According to rev-vdW-DF2, the reaction HCl* → Cl* + H* on Si-terminated CoSi2(111) precovered with 5.4 SiCl per nm² (1.12 nm² cell) has a Cl-H distance in the transition state (breaking bond) of 1.52 Å, a magnitude of the transition state's imaginary frequency (rigid slab) of 603 cm-1, a net Bader charge on the adsorbate in the transition state of -0.26 e and a zero-point correction to the forward barrier of -0.10 eV.
At the rev-vdW-DF2 level, the reaction HCl* → Cl* + H* on Mo/N-terminated β-Mo2N(001) shows a Cl-H distance in the transition state (breaking bond) of 1.41 Å, a magnitude of the transition state's imaginary frequency (rigid slab) of 186 cm-1, a net Bader charge on the adsorbate in the transition state of -0.08 e and a zero-point correction to the forward barrier of -0.05 eV.
According to rev-vdW-DF2, HCl* dissociation into Cl* and H* on I-covered Rh(111) (6.0 I atoms nm⁻²) (slab cell with a surface area of 1.01 nm²) has a Cl-H distance in the transition state (breaking bond) of 1.42 Å, a magnitude of the transition state's imaginary frequency (rigid slab) of 88 cm-1, a net Bader charge on the adsorbate in the transition state of -0.14 e and a zero-point correction to the forward barrier of -0.04 eV.
At the rev-vdW-DF2 level, the splitting of surface-bound HCl into surface-bound Cl and H on (112)-oriented, Si-terminated tetragonal MoSi₂ predosed with fluorine to a surface density of 9.7 atoms/nm² (slab cell with a surface area of 1.24 nm²) (remark: the surface itself rearranges; may include a further rebuilding of the surface) shows a Cl-H distance in the transition state (breaking bond) of 1.58 Å, a magnitude of the transition state's imaginary frequency (rigid slab) of 912 cm-1, a net Bader charge on the adsorbate in the transition state of -0.28 e and a zero-point correction to the forward barrier of -0.11 eV.